DFT results

Formula  System  Method  Remark  Polarization estimated from nominal ionic charges [μC/cm2]
BaTiO3-based perovskite alloy with 1 Ca on the Ba sublattice and 1 Hf on the Ti sublattice per 8 formula units  unstressed R3m structure, one quasi-random configuration, a ≤ b ≤ c in pseudocubic notation  r²SCAN+rVV10  not checked against measurements; the cell is polar, so this may be a frozen ferroelectric's response; includes local shifts around the defects  22.9
rutile TiO2 with 1 Ti replaced by Y and 1 by Sb in a supercell of 16 formula units  lowest-energy arrangement identified, zero stress, space group Cm (No. 8), axes of the ideal rutile cell with a ≤ b  r²SCAN+rVV10  not checked against measurements; the rutile cell can't hold a distortion that may lower it; functionals disagree on how polar it is; the cell is polar, so this may be a frozen ferroelectric's response; undoped rutile TiO2 comes out much too soft; includes local shifts around the defects  7.4
(111)-oriented rock-salt MgO/BeO superlattice  1 and 1 cation planes in turn, stress-free, space group R32, pseudocubic axes a ≤ b ≤ c  DFT (LDA)  not checked against measurements; the rock-salt cell is probably only metastable; functionals disagree on whether it's polar; the structure is a saddle, not a minimum  0.0
anatase TiO2 with 1 Sc for Ti and 1 interstitial Li in 16 formula units  lowest arrangement found, stress-free, space group Pmm2, the ideal anatase cell's axes a ≤ b  r²SCAN+rVV10  not checked against measurements; the cell is polar, so this may be a frozen ferroelectric's response; includes local shifts around the defects  1.0
C-substituted perovskite BaTiO3 (1 C on Ti sites per 8 formula units)  equilibrium R3m lattice, pseudocubic axes a, b, c from shortest to longest  DFT (PBEsol)  not checked against measurements; functionals give different forms of the perovskite cell; the cell is polar, so this may be a frozen ferroelectric's response; includes local shifts around the defects  39.4
BaZrO3 (perovskite) with vacancy concentrations of 1/8 V_Zr and 2/8 V_O per formula unit  Pm-symmetry configuration, lowest in energy of those found, stress σ = 0, pseudocubic directions with c ≥ b ≥ a  DFT (PBEsol)  not checked against measurements; the cell is polar, so this may be a frozen ferroelectric's response; its symmetry isn't settled; includes local shifts around the defects  11.3
perovskite BaTiO3 with 4 La for Ba and 4 Sc for Ti in 8 formula units  one quasi-random cell, stress-free, space group Cc, pseudocubic axes a ≤ b ≤ c  DFT (LDA)  not checked against measurements; the cell is polar, so this may be a frozen ferroelectric's response; includes local shifts around the defects  14.7
CaTiO3-based perovskite alloy with 3 Nd on the Ca sublattice and 3 Al on the Ti sublattice per 8 formula units  P1, one SQS, σij = 0, pseudocubic frame with a ≤ b ≤ c  DFT (PBEsol)  not checked against measurements; the perovskite cell's tilts and polarity may come from its cation order; the cell is polar, so this may be a frozen ferroelectric's response; includes local shifts around the defects  6.5
perovskite BaZrO3 with 2 Sc for Zr and 1 O vacancy in 8 formula units  lowest arrangement found, stress-free, space group Amm2, pseudocubic axes a ≤ b ≤ c  DFT (LDA)  not checked against measurements; functionals disagree on whether it's polar; the cell is polar, so this may be a frozen ferroelectric's response; includes local shifts around the defects  1.0
RP Ba5Ti4O13  stress-free, space group Fmm2, the ideal Ruddlesden-Popper cell's axes a ≤ b  DFT (LDA)  not checked against measurements; the cell is polar, so this may be a frozen ferroelectric's response  11.2
rutile TiO2 with 1 Ti replaced by Zn and 2 by Ta in a supercell of 16 formula units  lowest-energy arrangement identified, zero stress, space group Cm (No. 8), axes of the ideal rutile cell with a ≤ b  DFT (LDA)  not checked against measurements; the rutile cell can't hold a distortion that may lower it; functionals disagree on how polar it is; the cell is polar, so this may be a frozen ferroelectric's response; undoped rutile TiO2 comes out much too soft; includes local shifts around the defects  1.5
rock-salt-structured MgO with Mg-site Be substitution (4 in 16 f.u.)  one quasi-random cell, (001) film clamped to the lattice of VN, space group P1, pseudocubic axes a ≤ b  DFT (PBEsol)  not checked against measurements; the film keeps a shear from its dopants' order; includes local shifts around the defects  48.5
SrZrO3 (perovskite, 8 f.u.) with W-for-Zr substitution (×1) and Sr vacancy (×1)  lowest-energy configuration found, zero stress, space group P1, pseudocubic axes with a ≤ b ≤ c  DFT (LDA)  not checked against measurements; the cell is polar, so this may be a frozen ferroelectric's response; includes local shifts around the defects  7.3
coherent, periodic (001) multilayer of perovskite-phase CaTiO3 and CaHfO3  (m, n) = (1, 1) cation planes, stress σ = 0, SG P21, apc ≤ bpc  DFT (LDA)  not checked against measurements; the cell is polar, so this may be a frozen ferroelectric's response  4.1
SrZrO3-based perovskite alloy with 1 Zn on the Zr sublattice and 2 La on the Sr sublattice per 8 formula units  lowest-energy configuration found, zero stress, space group P1, pseudocubic axes with a ≤ b ≤ c  r²SCAN+rVV10  not checked against measurements; the cell is polar, so this may be a frozen ferroelectric's response; includes local shifts around the defects  4.3